Crystal  Space group  experiment  Method  Remark  Result
monoclinic RDP  P2₁/c  RbH2PO4 (tetragonal, I-42d): density 2.8 g/cm³ (single crystal, 298 K)  r2SCAN meta-GGA  -  shear modulus 10.8 GPa; Young modulus 28.6 GPa; lateral contraction ratio ν 0.32; density 2.85 g/cc; bulk modulus (K) 24.6 GPa; A^U 1.6
Al₂Te₅  I4/m  -  r²SCAN+rVV10  -  electron DOS effective mass 1.8 m_0; effective DOS Nc (T = 300 K) 6e+19 per cm³; energy of the next conduction band above the lowest one 0.00 eV; hole effective mass mh* 0.62 m_0; mdh* 3.6 m_0; hole effective density of states (Nv) at 300 K 1.7e+20 per cm³
Pr₆N₃S₄Cl  Pnma  -  HSE06 hybrid DFT  4f levels left out  calculated energy band gap 1.93 eV
Ca₂PtAl  R3m  -  r²SCAN+rVV10  -  resistivity–mean free path product along the worst axis 18.3 ×10⁻¹⁶ Ω m²